Calculated properties

## NH2NH adsorbed on Mo(110) precovered with 10.7 F per nm², 1.12 nm² cell
optB88-vdW//rev-vdW-DF2 results
remark: the same calculation in rev-vdW-DF2 missed its lab check on clean surfaces; the layer has a lower arrangement that the search missed
formation energy referenced to gas-phase NH3 and H2: -0.39 eV
adsorption energy difference from the bare surface (positive if weaker): 0.01 eV

## CH3NHCH2CH2 adsorbed on Ni/Si-terminated NiSi(111)
rev-vdW-DF2 results
net adsorbate charge (Bader partitioning of the electron density): -0.67 e
ΔΦ upon adsorption (1 adsorbate per 1.16 nm²): -1.13 eV
maximum harmonic vibrational wavenumber of the adsorbate: 3250 cm⁻¹

## zinc-blende indium(III) phosphide, substitutional tin on the phosphorus site, charge -1, no free-carrier scattering, 1e20 defects/cm³
HSE06 (partly with r2SCAN force constants) + T-matrix and Boltzmann transport results
remark: the same calculation in r2SCAN missed its lab check on dopants that give free carriers; the defect's scattering is probably a little low
average phonon-defect scattering rate at 0.5 THz due to force-constant changes only: 0.018 ns⁻¹
average phonon-defect scattering rate at 1 THz due to force-constant changes only: 0.45 ns⁻¹
average phonon-defect scattering rate at 1.5 THz due to force-constant changes only: 7.6 ns⁻¹
average phonon-defect scattering rate at 2 THz due to force-constant changes only: 65 ns⁻¹
average phonon-defect scattering rate at 3 THz due to force-constant changes only: 42 ns⁻¹

## titanium trialuminide (TiAl3) (#139), ruthenium impurity atoms dissolved, rich limits set by the pure elements or spontaneous vacancies, ignoring other compounds
PBEsol on r2SCAN geometries results
remark: the same calculation in r2SCAN missed its lab check; this route is in doubt
equilibrium Ea for Al-vacancy-assisted diffusion from the ground-state site, Ti-rich: 2.71 eV
Q (V_Al mechanism, equilibrium, Al-rich, from the most stable site): 5.12 eV

## gaseous GaMe(NH3)⁺, doublet, cation of: ammine(methyl)gallium
ωB97X-D3(BJ) results
E_ZPE: 2.012 eV

## baddeleyite-type hafnia, zirconium–nitrogen defect pair (Zr_Hf–N_i), charge +1, C1 symmetry
r2SCAN meta-GGA results
interatomic distance d_N–O from the defect N, averaged over 2 adjacent O atoms: 1.485 Å
total spin magnetic moment: 0 μ_B

## SiI3 on Si-terminated tetragonal WSi2(112)
rev-vdW-DF2 results
remark: this method missed its lab check
ΔEf (vs. HI(g), SiH4(g), H2(g)): -3.61 eV

## monoclinic (P21/c) Hf0.5Zr0.5O2 with C on 6.25% of the cation sites, stress-free, one quasi-random Hf15Zr15C2O64 cell
GGA-PBEsol results
remark: not checked against measurements
short lattice constant of the pseudocubic cell: 5.144 Å
length of the middle pseudocubic axis: 5.155 Å
largest pseudocubic lattice parameter: 5.304 Å

## CH3CH(CH2)CH3 transfer from Al(CH3CH(CH2)CH3)3I* to the Al/Sc-terminated Al3Sc(111) surface to give Al(CH3CH(CH2)CH3)2I* and CH3CH(CH2)CH3*
harmonic transition-state theory on RPBE//rev-vdW-DF2 results
remark: an adsorbate has partly split
log10 of the forward rate constant in s⁻¹ at 200 °C: 5.0
log10 of the forward rate constant in s⁻¹ at 300 °C: 6.3
log10 of the forward rate constant in s⁻¹ at 400 °C: 7.2
log10 of the reverse rate constant in s⁻¹ at 300 °C, per site at unit coverages: 3.5

## tantalum metal (Ta) (#229), substitutional zinc
RPBE + defect scattering theory results
Δρ0/c in the dilute limit: 5.11 μΩ cm per at.%

## non-crystalline SiO2 carrying 4.1 OH per nm² of surface, surface O atom (bonded to H and Si, and to Si of the adsorbate; donating an H bond to O; 0.1 Å below the adsorbate-free surface's top heavy atom) beside intact adsorbed SiCl2, coverage 0.69 per nm²
HSE06 ΔSCF on r2SCAN+rVV10 geometries results
remark: its lab check passed, but had no case like this; one small patch, and a learned potential made the glass; the surface is metastable, as it has a lower form; at best metastable, as a reacted form is lower
BE(O 1s) relative to E_vac of the surface prior to adsorption (single-line experimental calibration): 539.11 eV
O 1s chemical shift referenced to the substrate's own O 1s line: 0.94 eV

## phosphosilicate glass with one P to eight Si (modelled as Si32P4O74), one HF molecule, at one cell's lowest site, centred 2.43 Å from the nearest atom of the undisturbed glass, closest contact H to O 1.53 Å, at rest
r2SCAN+rVV10 results
remark: the glass is a bond-switching model
largest harmonic wavenumber of the guest species with the host immobilized: 3210 cm⁻¹
2nd highest harmonic frequency of the guest (host atoms fixed): 840 cm⁻¹
3rd highest harmonic eigenfrequency of the guest with the glass immobilised: 810 cm⁻¹
harmonic wavenumber ν̃ of the 4th highest guest mode in a rigid glass matrix: 250 cm⁻¹
harmonic wavenumber ν̃ of the 5th highest guest mode in a rigid glass matrix: 120 cm⁻¹
harmonic wavenumber ν̃ of the 6th highest guest mode in a rigid glass matrix: 70 cm⁻¹